r²SCAN+U run on ZnNi4O5 [C2/m, #12] finished: computed minimum direct energy gap = 2.91 eV
r2SCAN meta-GGA run on LuGaO3 [P63cm, #185] finished: D_calc = 8.17 g/cm³, energy above the lowest-energy combination of other phases = 14 meV atom⁻¹, energy of cohesion = 6.08 eV/atom [expt.: LuGaO3 (phase not stated): density = 8.8 g/cm³]
r²SCANh run on Bi2Te4O11 [C2/c, #15] finished: net magnetization = 0.00 μ_B/atom
r²SCAN+rVV10 run on ordered AlTe0.75S0.25 [P63mc, #186] finished: net magnetization = 0.00 μ_B/atom
PBEsol, with HSE06's band energies run on Ba2OTe [P4/nmm, #129] finished: mobility of holes along the most favourable axis, computed using full matrix elements = 15 cm²/Vs, abs(S) at n_h = 10¹⁸ cm⁻³ (same model) = 540 μV K⁻¹, hole density-of-states effective mass (HSE06 bands) = 1.58 m_e, ab-plane electron mobility μ_e for tetragonal, trigonal or hexagonal symmetry = 54 cm²/Vs, electron weighted mobility μ_w (mobility × DOS mass^(3/2)) = 13 cm²/Vs, μ(m*_DOS/m_0)^(3/2) for holes = 25 cm²/Vs
r2SCAN meta-GGA run on InCr3Re2Se8 [R-3m, #166] finished: maximum local moment m_max = 3.35 μ_B, magnetization = 0.00 T, energy by which FM order is favored over the best competing order = -38 meV per magnetic atom
r2SCAN meta-GGA run on YRe2SiC [Cmcm, #63] finished: net magnetization = 0.00 μ_B/atom
r2SCAN meta-GGA run on Ba3Ga3TaSi2O14 [P321] finished: net magnetization = 0.00 μ_B/atom